We ran RPBE on Tc2Al (I4/mmm, no. 139) (uniaxial ε_[001] = -2.25%, ε⊥ = 0) and found that its density of states within about 0.2 eV of the Fermi level is 0.530 states/eV per atom and its mean Fermi velocity is 4.506 10⁵ m/s. We ran DFT (PBEsol) on B2 LaMg (biaxially strained by +1% in the (110) plane, cell otherwise fixed) and found that its density of states within about 0.2 eV of the Fermi level is 1.074 states/eV per atom, its mean Fermi velocity is 3.353 10⁵ m/s, its energy relative to the unstrained cell is 1.909 meV/atom and its mean in-plane stress, positive in tension is 0.877 GPa. We ran r2SCAN meta-GGA on PtNi3Ge2Si2 (Pm) and found that its density of states within about 0.2 eV of the Fermi level is 0.312 states/eV per atom. We ran rSCAN on an atomically thin sheet of MoReSe4 (lattice fixed to that of MoReS4) and found that its density of states within about 0.2 eV of the Fermi level is 0.353 states/eV per atom. We ran DFT (PBEsol) on δ′-Ti2N (I4_1/amd, no. 141) and found that its density of states within about 0.2 eV of the Fermi level is 0.431 states/eV per atom. We ran WC on NiAuAg2In2 (P3m1, no. 156) and found that its density of states within about 0.2 eV of the Fermi level is 0.306 states/eV per atom. When RuNiCuAl (P4mm, no. 99) (uniaxially strained by -1% along [001]) is calculated with WC, the density of states within about 0.2 eV of the Fermi level is 0.995 states/eV per atom, the mean Fermi velocity is 2.582 10⁵ m/s, the energy relative to the unstrained cell is 0.568 meV/atom and the uniaxial stress, positive in tension is -1.371 GPa. We ran r2SCAN meta-GGA on VTiCN (P4/mmm, no. 123) (uniaxially strained by +2% along [001]) and found that its density of states within about 0.2 eV of the Fermi level is 0.529 states/eV per atom and its mean Fermi velocity is 4.976 10⁵ m/s.